Simulation summary

GeN (Pbca, No. 61) by r²SCAN → magnetization M 0.00 μB per atom
gallium mononitride (P4<sub>2</sub>/mnm, No. 136) by r²SCAN → magnetization M 0.00 μB per atom